Computed values

hybrid DFT (HSE06) predicts that ScYBaO4 in #62 has a calculated Eg^dir of 5.29 eV and a calculated SOC-corrected band gap of 5.28 eV.